HSE06@PBE run on BiSbI6 in R3 finished: calculated direct gap Eg,dir = 2.730 eV
LDA+U run on ordered Cd0.25Zn0.75O in Pm, substitutional Cu on the Cd site, substitution level 1/4 finished: net spin magnetisation per cell = 1 Bohr magnetons, largest atomic spin magnetic moment = 0.675 Bohr magnetons